Simulation summary

According to DFT-HSE06, Rb2PbF4 (Pbam) has a calculated smallest valence-to-conduction band separation at the same k-point of 5.67 eV, a calculated band gap including spin-orbit coupling of 4.68 eV and a calculated smallest direct gap including spin–orbit coupling (SOC) of 5.38 eV. According to DFT-r2SCAN, TaNb2Mo (F-43m) has a 450 nm reflectance of 54 %, a 550 nm reflectance of 54 %, a 633 nm reflectance of 56 % and a 650 nm reflectance of 57 %. At the r²SCAN+rVV10 level, Tl2CdSnS4 (I-42m) shows a single-crystal elastic constant C11 of 55.3 GPa, a single-crystal elastic constant C12 of 18.5 GPa, a single-crystal elastic constant C13 of 18.9 GPa, a single-crystal elastic constant C33 of 94.9 GPa, a single-crystal elastic constant C44 of 10.8 GPa and a single-crystal elastic constant C66 of 10.7 GPa. According to DFT-r2SCAN, Y5Pd2Al4 (Pbam) (remark: metallic, and in good metals electrons carry most of the heat) has a ratio of bulk to shear moduli (K/G) of 1.86, a longitudinal speed of sound of 5.03 km s⁻¹, a sound velocity vT (shear mode) of 2.81 km s⁻¹, a mean sound speed of 3.13 km s⁻¹, a Debye characteristic temperature of 330 K and a theoretical minimum κL of 0.74 W/m-K. At the DFT-r2SCAN level, Sc2O2S (scandium oxysulphide) (P63/mmc) shows an effective mass of electrons of 0.83 mₑ. At the DFT-HSE06 level, CaAu4As2 (R-3m) shows a calculated E_gap of 0.00 eV. At the DFT-r2SCAN level, SrYB12 (P4/mmm) shows an interband ε2 at 3 eV of 4.8 and an interband ε2 at 5 eV of 8.7. According to DFT-r2SCAN, CaPd2AsP (I4mm) has an average Bader volume of Ca of 13.4 Å³, an average Bader volume of Pd of 18.4 Å³, an average Bader volume of As of 20.7 Å³ and an average Bader volume of P of 17.9 Å³. According to DFT-r2SCAN, Sc3P2S (P-3m1) has an interband ε2 at 0.5 eV of 32, an interband ε2 at 0.75 eV of 5.3, an interband ε2 at 1 eV of 1.9, an interband ε2 at 1.25 eV of 1.3, an interband ε2 at 1.5 eV of 3.2 and an interband ε2 at 2 eV of 6.8. According to DFT-r2SCAN, C20H10N4O2 (P-1) has a r2SCAN band gap without spin-orbit coupling of 1.33 eV. According to DFT-r2SCAN, CuScSnS3 (Cmc21) has a heat of formation of -1.13 eV/atom. At the DFT-r2SCAN level, La8CoAu2 (C2/m) shows a La 5d PDOS at EF (states/eV/La atom) of 0.87, a La 4f PDOS at EF (states/eV/La atom) of 0.11, a Co 3d PDOS at EF (states/eV/Co atom) of 0.39 and an Au 5d PDOS at EF (states/eV/Au atom) of 0.064. At the DFT-r2SCAN level, Hf2CrB2 (P4/mbm) (remark: metallic, and in good metals electrons carry most of the heat) shows a ratio of bulk to shear moduli (K/G) of 1.27, a longitudinal speed of sound of 5.92 km s⁻¹, a sound velocity vT (shear mode) of 3.67 km s⁻¹, a mean sound speed of 4.04 km s⁻¹, a Debye characteristic temperature of 515 K and a theoretical minimum κL of 1.4 W/m-K. According to r²SCAN+rVV10, CdBeTe2 (Cm) has a modulus of rigidity of 23.5 GPa, a Young's modulus E of 60.9 GPa, a Poisson ratio (ν) of 0.30, a theoretical density of 5.61 g/cm^3, a B of 50.1 GPa and a universal anisotropy index A^U of 0.57. According to DFT-r2SCAN, WIr3 (Pmmn) has a closest Ir–Ir contact distance of 2.69 Å and a W–Ir nearest-neighbor distance of 2.71 Å. At the DFT-r2SCAN level, CaRu2Zn2C (P4/mmm) shows a Ru–C nearest-neighbor distance of 2.04 Å, a closest Zn–Zn contact distance of 2.44 Å and a Ca–C nearest-neighbor distance of 2.76 Å.